Simulation summary

r²SCAN+rVV10 gives Rb4SiS4 [P42/nmc] a Vzz(Rb) of 3.57 ×10²¹ V/m², an asymmetry parameter η of the Rb EFG tensor of 0.75, a size of the Rb NMR quadrupolar coupling CQ of 11.5 MHz, a maximum rubidium nuclear quadrupole resonance (NQR) frequency of 6.27 MHz, a Vzz(Si) of 0.41 ×10²¹ V/m² and an asymmetry parameter η of the Si EFG tensor of 0.00.
DFT-r2SCAN predicts that V4Ru4Rh5 [I4/m] has a size of the Ru NMR quadrupolar coupling CQ of 23.0 MHz and a maximum ruthenium nuclear quadrupole resonance (NQR) frequency of 6.14 MHz.
r²SCAN+U gives Ni3Sb(PO4)4 [Pm] an unscreened plasma frequency of 0.30 eV, a vF,rms of 0.90 ×10⁵ m/s, a bulk resistivity × electron mean free path of 571 ×10⁻¹⁶ Ω m², a plasma frequency along the direction where it is lowest of 0.04 eV, a highest plasma frequency ωp in any direction of 0.38 eV and a ρ0λ along the best axis of 335 ×10⁻¹⁶ Ω m².
DFT-r2SCAN predicts that Y2Ag3 [I4/mmm] has a mean Bader atomic volume of yttrium of 16.6 Å³ and a mean Bader atomic volume of silver of 26.2 Å³.
DFT-HSE06 predicts that NaCd2MnBr8 [P2/m] has a computed Eg^dir of 1.36 eV.
DFT-r2SCAN predicts that SrCuSbS3 [Pbam] has a conduction-band effective mass along c of 0.51 m_e, an effective mass of electrons along the crystallographic b axis of 0.52 m_e and an electron mass parallel to the a-axis of 0.71 m_e.
DFT-r2SCAN predicts that Ti5C4O [R-3m] has an optical reflectivity R at 450 nm of 48 %, an optical reflectivity R at 550 nm of 44 %, an optical reflectivity R at 633 nm of 38 % and an optical reflectivity R at 650 nm of 37 %.
DFT-r2SCAN predicts that Ca2Ir2Sn3 [C2/m] has a mean imaginary part of the interband dielectric function from 800 to 2500 nm of 21.
DFT-HSE06 predicts that C26H34N4O10 [P-1] has a computed Eg^dir of 4.08 eV and a bandgap calculated with spin–orbit coupling (SOC) of 4.06 eV.
DFT-r2SCAN predicts that SrAgInSn2 [I-4m2] has a N(EF) with SOC of 0.27 per eV per atom.
DFT-r2SCAN gives Rb2PrPuO6 [Fm-3m] (remark: 4f levels left out) a computed Eg^dir of 2.20 eV and a bandgap calculated with spin–orbit coupling (SOC) of 1.58 eV.
r²SCAN+rVV10 predicts that Ti2CBi [Pmmn] has a shear modulus G of 37.8 GPa, a Young's modulus of 95.7 GPa, a negative ratio of transverse to axial strain of 0.27, a calculated density of 7.47 g cm⁻³, a modulus of hydrostatic compression of 49.7 GPa and a universal anisotropy index A^U of 7.9.
DFT-r2SCAN gives ZrIrIn2 [Cmcm] an interband imaginary permittivity ε″ at 3 eV of 14 and an interband imaginary permittivity ε″ at 5 eV of 8.9.
DFT-r2SCAN gives CaMg2Pd [Cmcm] an optical reflectivity R at 450 nm of 55 %, an optical reflectivity R at 550 nm of 73 %, an optical reflectivity R at 633 nm of 79 % and an optical reflectivity R at 650 nm of 80 %.
r²SCAN shifted to the HSE06 gap gives Sr2TeF2 [I4/mmm] an ordinary refractive index at 589 nm of 2.22 and a c-axis refractive index at 589 nm of 2.04.
DFT-r2SCAN predicts that Ba3In2MoO9 [P-3m1] has a hole eff. mass (ab plane) of 2.0 m_e.
DFT-HSE06 gives NaGeTcO5 [C2/c] a computed band gap Eg of 1.06 eV.
r²SCAN+rVV10 gives RuOF2 [Pca21] a volume of 11.2 Å3/atom.
r²SCAN+rVV10 predicts that K2LaPuSe4 [P2/m] has a spin splitting between the valence band edges of 1.15 eV and an opposite-spin CBM relative to the overall CBM of 0.83 eV.
DFT-r2SCAN gives Mg2Rh4AlSn [P4/mmm] a real part of the dielectric function at 633 nm of -0.72 and a dielectric loss factor ε″ at 633 nm wavelength of 19.
DFT-r2SCAN predicts that Ba3CdGe2O8 [P-3m1] has a mean Bader charge on barium atoms of 1.61 e, a mean Bader charge on cadmium atoms of 1.38 e, a mean Bader charge on germanium atoms of 2.39 e and a mean Bader charge on oxygen atoms of -1.37 e.
r²SCAN+rVV10 predicts that BaBi [C2/m] has a ρλ along the worst axis of 317 ×10⁻¹⁶ Ω m².
DFT-r2SCAN predicts that LaY2In2 [P4/mbm] has a DOS at EF of 0.86 per eV per atom.
r²SCAN+rVV10 gives TlSrO2Br [P21/m] a per-atom electron population of the occupied O(2p) states of 5.0 and a DOS-weighted average of E − E_VBM over occupied O 2p states of -1.43 eV.
DFT-r2SCAN predicts that La5PtIn2 [Pbam] has a shear modulus G of 14.5 GPa, a Young's modulus of 39.2 GPa, a negative ratio of transverse to axial strain of 0.35, a calculated density of 7.13 g cm⁻³, a modulus of hydrostatic compression of 39.7 GPa and a universal anisotropy index A^U of 2.8.
r²SCAN+rVV10 gives Cu2MnSnTe3S [Cm] a volume of 26.4 Å3/atom.
DFT-r2SCAN predicts that Ti2SnN [R3m] has a mean Bader atomic volume of titanium of 10.3 Å³, a mean Bader atomic volume of tin of 24.5 Å³ and a mean Bader atomic volume of nitrogen of 11.9 Å³.
r²SCAN+rVV10 gives Ag2CdIBr3 [P1] a minimum Cd–Br interatomic distance of 2.62 Å, a minimum Ag–Br interatomic distance of 2.67 Å and a minimum Cd–I interatomic distance of 2.78 Å.
DFT-r2SCAN gives Sc6PdGa5 [Cmmm] a L* value of 78, a CIELAB a* of 1, a b* value of 4 and a chroma C* of 4.
DFT-r2SCAN gives V2FeNiIr2Al2 [P-4m2] a mean Bader charge on vanadium atoms of 1.18 e, a mean Bader charge on iron atoms of -0.32 e, a mean Bader charge on nickel atoms of -0.58 e, a mean Bader charge on iridium atoms of -2.76 e and a mean Bader charge on aluminum atoms of 2.03 e.
DFT-r2SCAN predicts that K3SrAc2O6 [C2/m] has a magnetic Curie temperature of 44 K, a mean-field transition temperature TMF of 179 K, a Curie-Weiss temperature θCW of 179 K and a magnon bandwidth of 679 meV.
r²SCAN+U predicts that CoFeV4O12 [P1] has a per-atom electron population of the occupied Co(3d) states of 7.1, a DOS-weighted average of E − E_VBM over occupied Co 3d states of -3.60 eV, a per-atom electron population of the occupied Fe(3d) states of 6.1, a DOS-weighted average of E − E_VBM over occupied Fe 3d states of -3.57 eV, a per-atom electron population of the occupied V(3d) states of 2.9 and a DOS-weighted average of E − E_VBM over occupied V 3d states of -5.07 eV.